Within r2SCAN with spin–orbit coupling, V2MoO8 (C2/m) (remark: The undoped crystal's own electrons and holes change the coefficient by 10 μV/K or more up to 10²⁰ per cm³ at 300 K, up to 10²¹ at 600 K and up to 10²¹ at 900 K, and the second set's often at heavier doping and lower temperature too. Those values, of which some even have their sign reversed, hang on the gap, and on giving electrons and holes the same relaxation time. r2SCAN usually makes a gap too narrow. HSE06 gives these bands a gap of 0.82 eV) is found to have an intrinsic Seebeck coefficient at room temperature of -184 μV/K, an intrinsic Seebeck coefficient at 600 K of -106 μV/K and an intrinsic Seebeck coefficient at 900 K of -80 μV/K.
Ca5 F1 O12 P3 (P6_3/m, no. 176) was studied in DFT-r2SCAN, where its Δa/a (%) per 1% ΔV/V equals 0.39 and its percentage change in lattice constant c for a volume change of 1% equals 0.21.
Within DFT-r2SCAN, In3GeO6 (Cmc21) is found to have a square root of the a-axis mean-square displacement of In at 298 K of 0.079 Å, a u_rms(In) along b at 298 K of 0.077 Å, an rms displacement of In along c at 298 K of 0.076 Å, a square root of the a-axis mean-square displacement of Ge at 298 K of 0.075 Å, a u_rms(Ge) along b at 298 K of 0.072 Å and an rms displacement of Ge along c at 298 K of 0.071 Å.
Cd1 S4 Zn3 (P-43m, no. 215) was studied in DFT-r2SCAN (remark: signs depend on the cell's orientation), where its piezoelectric charge coefficient d14 equals 4.6 pC/N.
Within r2SCAN with spin–orbit coupling, electron carriers in NaCl-type CaSe is found to have a 600 K Seebeck coefficient when doped to 1e+18 carriers per cubic centimeter of -586 μV/K, a 600 K Seebeck coefficient when doped to 1e+19 carriers per cubic centimeter of -388 μV/K, a 600 K Seebeck coefficient when doped to 1e+20 carriers per cubic centimeter of -199 μV/K and a 600 K Seebeck coefficient when doped to 1e+21 carriers per cubic centimeter of -62 μV/K.
Within DFT-r2SCAN, Ge1 Li2 O4 Zn1 (Pmn2_1, no. 31) (T/K = 600) is found to have a median phonon group velocity (heat-carrying modes, κ_max direction) of 2.5 km/s and a median heat-carrier lifetime in the most thermally conductive direction of 6.9 ps.
Within DFT-r2SCAN, AlH3 (Pnnm) (at 300 K) is found to have a median phonon group velocity (heat-carrying modes, κ_max direction) of 4.7 km/s and a median heat-carrier lifetime in the most thermally conductive direction of 13 ps.
Within HSE06 with spin–orbit coupling, electrons in YNbPt2Sn2 (Pmn21) is found to have a 600 K Seebeck coefficient when doped to 1e+18 carriers per cubic centimeter of -634 μV/K, a 600 K Seebeck coefficient when doped to 1e+19 carriers per cubic centimeter of -437 μV/K, a 600 K Seebeck coefficient when doped to 1e+20 carriers per cubic centimeter of -248 μV/K and a 600 K Seebeck coefficient when doped to 1e+21 carriers per cubic centimeter of -103 μV/K.
Within r2SCAN with spin–orbit coupling, Ba2 Ga1 P1 Sn1 (P2_1/m, no. 11) (remark: The undoped crystal's own electrons and holes change the coefficient by 10 μV/K or more up to 10¹⁹ per cm³ at 300 K, up to 10²⁰ at 600 K and up to 10²⁰ at 900 K, and the second set's often at heavier doping and lower temperature too. Those values hang on the gap, and on giving electrons and holes the same relaxation time. r2SCAN usually makes a gap too narrow. HSE06 gives these bands a gap of 0.25 eV) is found to have an intrinsic Seebeck coefficient at room temperature of 38 μV/K, an intrinsic Seebeck coefficient at 600 K of 35 μV/K and an intrinsic Seebeck coefficient at 900 K of 26 μV/K.
Within HSE06 with spin–orbit coupling, electron carriers in Ge2 Mg6 Si1 (Immm, no. 71) is found to have a largest ratio of power factor to scattering time at room temperature with a thermopower of at least 100 μV/K in magnitude of 6.9 ×10¹⁰ W/(m K² s), a largest ratio of power factor to scattering time at 600 K with a thermopower of at least 100 μV/K in magnitude of 27 ×10¹⁰ W/(m K² s) and a largest ratio of power factor to scattering time at 900 K with a thermopower of at least 100 μV/K in magnitude of 69 ×10¹⁰ W/(m K² s).
Ag3NSeO3 (R3c) was studied in DFT-r2SCAN, where its Fröhlich α (electrons) equals 1.33, its polaron binding energy E_pol (electron) equals 41 meV, its e⁻ polaron eff. mass equals 0.59 m_0, its Frohlich coupling strength for holes equals 2.75, its hole polaron stabilization energy equals 85 meV and its m_pol (holes) equals 3.5 m_0.
alluaudite-type NaCdIn2(PO4)3 was studied in DFT-r2SCAN (remark: has imaginary modes; without LO-TO splitting), where its highest optical phonon frequency at Γ equals 1157 cm-1.